We ran DFT-LDA on polar orthorhombic (Pca21) Hf0.5Zr0.5O2 with Sr on 3.12% of the cation sites and compensating vacancies on 1.56% of the O sites ((001) film at -3% biaxial strain, one quasi-random Zr16Hf15SrO63 cell, uniform polarization reversal with the polar and spacer layers swapping roles) (remark: the same calculation in r2SCAN+rVV10 missed its lab check; real films switch at far lower fields) and found that its intrinsic coercive field from the path's steepest slope (forward) is 10.5 MV/cm and its intrinsic coercive field from the path's steepest slope (backward) is 8.9 MV/cm.
We ran r2SCAN+rVV10 on the band of the free N-H stretch of hydrogen-bonded NH2 bonded to Si (one mode per cell) at the reacting site before the step N-HfCl(NH2)2* + NH3 → N-Hf(NH2)3* + HCl (earlier: HfCl4 binds at N-H and loses Cl as HCl, then NH3 replaces the grafted group's Cl with NH2, releasing HCl (twice)) on β-Si3N4(0001) covered with NH2 (6.0 nm⁻²) and NH (6.0 nm⁻²) (1.5 nm² cell) (remark: not checked against measurements) and found that its infrared intensity (per cell, field normal to the surface) is 0.9 km/mol.
We ran PBEsol with a finer k-mesh on r2SCAN+rVV10 geometries on a short-circuited Pt(111)/Hf0.5Zr0.5O2(111)/Pt(111) capacitor with the film in the ferroelectric Pca2_1 phase (6 cation planes thick, ordered alloy, fcc Pt strained to fit the film, abrupt single-domain model, polarization counted from cubic fluorite, with 1/2 O added for each outermost cation at its top interface, polarized away from the top interface) (remark: the same calculation in HSE06 missed its lab check; an electrode reconstructed) and found that its electron barrier (interface that the polarization points away from) is 2.81 eV, its electron barrier (interface that the polarization points toward) is 2.14 eV, its hole barrier (interface that the polarization points away from) is 1.19 eV and its hole barrier (interface that the polarization points toward) is 1.86 eV.
When diffusion of the interstitial B along the coincidence interface of RuAl(110) with Ti-terminated TiN(111) (matched at 13:21 surface cells, rotated by 11.3°, TiN strained by 1.7% and -1.2%) is calculated with r2SCAN meta-GGA (remark: this method missed its lab check; an idealized interface), the migration barrier (along [001]) is 2.04 eV, the migration barrier (along [1-10]) is 2.04 eV, the migration barrier in the easiest direction minus the bulk's is 0.67 eV and the migration barrier in the easiest direction minus the bulk's, plus the segregation energy is -0.38 eV.
When an O atom (bonded to 3 Ga; 2.69 Å from the defect) at interstitial H (charge +1; as a hydroxyl; nearest metals Ga at 2.4 Å, In at 2.7 Å, Ga at 3.0 Å, Zn at 3.1 Å and Ga at 3.4 Å) in amorphous In-Ga-Zn oxide (In:Ga:Zn = 1:4:1) is calculated with LAK on r2SCAN geometries (remark: such values missed their lab check; a learned potential made the glass; the sign means little, as η is near 1), the quadrupole coupling C_Q of ¹⁷O is 5.52 MHz.
When Cr on Al's site in wurtzite AlN (P63mc) (charge +2, spin 1/2, about Cs symmetry, nucleus: N with 1 Cr at 1.79 Å and 3 Al at 1.97 to 2.03 Å, 1.79 Å from the atom with the most spin) is calculated with DD-PBE0 on HSE06 geometries, the isotropic ¹⁴N hyperfine coupling a is -4.86 MHz, the axial ¹⁴N hyperfine coupling b (A∥ = a + 2b) is 2.25 MHz, the quadrupole coupling eQVzz/h of ¹⁴N is -0.86 MHz and the net spin on the atom (in its Voronoi cell) is -0.034 electrons.
We ran r2SCAN meta-GGA on F diffusion along the coincidence interface of Cu(111) with Si-terminated 3C-SiC(111) (matched at 13:9 surface cells, rotated by 13.9°, SiC strained by -1.4% and -1.4%) (remark: this method missed its lab check; an idealized interface) and found that its activation energy including any defect formation (along [-101]) is 2.65 eV, its activation energy including any defect formation (along [1-21]) is 2.65 eV, its activation energy in the easiest direction minus the bulk's is 1.55 eV and its activation energy in the easiest direction minus the bulk's, plus the segregation energy is -0.85 eV.
When decohesion at a (111) layer of manganese atoms substituting for cobalt in cobalt disilicide (CoSi2) (Fm-3m) (fluorite-type structure, 2.05 Mn per nm² or 1 per 4 primitive cells of the plane, neutral cell, cut between atomic planes 1.53 Å apart, with Si outermost on both sides) is calculated with r2SCAN meta-GGA, the largest atomic magnetic moment (rigidly separated, far apart) is 2.22 μB.
We ran rev-vdW-DF2 on the band of the torsion of OH bonded to Hf (mixed with the antisymmetric Zr-Cl stretch of Cl bonded to Zr; one mode per cell) at the reacting site after the step Hf-O-H* + ZrCl4 → Hf-O-ZrCl3* + HCl (earlier: HfCl4 binds at O-H and loses Cl as HCl, then H2O replaces the grafted group's Cl with OH, releasing HCl (three times)) on SiO2(101) (α-cristobalite, 4.9 single silanols/nm²) (1.6 nm² cell) (remark: not checked against measurements; the product may have lower forms; less sure, as it couples to atoms that were held) and found that its infrared intensity (per cell, field normal to the surface) is 6.6 km/mol.
When a S_O-Zn_Ga pair in monoclinic gallia (charge -1, on the O site with 3 Ga at 1.84 to 1.94 Å and the Ga site with 4 O at 1.84 to 1.87 Å) is calculated with r2SCAN meta-GGA (remark: such values missed their lab check), the initial-state O 1s binding-energy shift from the perfect crystal (mean over 2 atoms 2.4 Å from the defect's centre, the lower in value of 2 sorts there) is -0.91 eV, the initial-state O 1s binding-energy shift from the perfect crystal (one atom 2.4 Å from the defect's centre, the higher in value of 2 sorts there) is -0.74 eV, the initial-state O 1s binding-energy shift from the perfect crystal (mean over 2 atoms 3.0 Å from the defect's centre) is -0.47 eV, the initial-state O 1s binding-energy shift from the perfect crystal (mean over 2 atoms 3.8 Å from the defect's centre, the lower in value of 2 sorts there) is -0.45 eV, the initial-state O 1s binding-energy shift from the perfect crystal (one atom 3.8 Å from the defect's centre, the higher in value of 2 sorts there) is -0.33 eV and the initial-state O 1s binding-energy shift from the perfect crystal (one atom 4.4 Å from the defect's centre) is -0.45 eV.
When ordered Si-for-In substitution (1 per 8 In sites) in indium(III) phosphide (InP) (F-43m) (neutral In7SiP8 cell of symmetry F-43m, in tension along [111], other stresses relaxed) is calculated with HSE06 on r2SCAN geometries (remark: on a coarse k-mesh that may miss the band edges), the band gap (from the highest filled to the lowest empty level, so zero if the guest adds carriers, at r2SCAN's highest stress) is 0.00 eV.
When interstitial-type O defect near the interface of a monoclinic HfO2(001) layer on non-crystalline SiO2 (2.2 Å into the monoclinic HfO2 from interface 1, bonded to 2 Hf + 1 O at charge +2, bonded to 2 Hf + 1 Si at charge -2) is calculated with HSE06 hybrid DFT (remark: one site in one model; the defect moves or rebonds away from this site), the net spin moment (charge state 0) is 0.00 μB, the length of the O atom's shortest bond, to Si (charge state 0) is 1.898 Å and the intrinsic atomic orbital (IAO) charge of the O atom (charge state 0) is -0.78 e.